Q: What does hybrid DFT (HSE06) give for hexagonal Sc$_3$PtZn$_3$Si$_2$ [P$\bar{6}$2m, #189]?
A: The DOS near E$_F$ (about ±0.2 eV) is 0.283 states/eV per atom.

Q: What does DFT (PBEsol) give for cubic Ti$_3$Al [Pm$\bar{3}$m, #221] (with the lattice vectors of Ti$_3$In)?
A: The DOS near E$_F$ (about ±0.2 eV) is 1.087 states/eV per atom, the free-carrier plasma energy averaged over all directions is 3.045 eV and the ρ$_{0λ}$ averaged over transport directions is 13.14 10⁻¹⁶ Ω m².

Task: estimate the hybrid DFT (HSE06) result for Cu3Au-type HfPt$_3$.
Answer: DOS near E$_F$ (about ±0.2 eV) 0.048 states/eV per atom

Task: estimate the HISS result for cubic V$_2$CrFe [Fm$\bar{3}$m, #225].
Answer: DOS near E$_F$ (about ±0.2 eV) 0.185 states/eV per atom and average electron speed at the Fermi level 4.403 10⁵ m/s